Computed values

Sm2Cr2Fe15 in R-3m, (01-12) surface | r2SCAN | E_surf: 1.89 J m-2
Fe5Ge2B in No. 140, double counting: fixed, kelvin: 600, wavelength: 633 | r2SCAN+DMFT at 600 K with a fixed double counting, paramagnetic, from the conductivity under 0.5 eV | DMFT plasma energy from the partial conductivity sum rule with a cutoff of 0.5 eV: 4.12 eV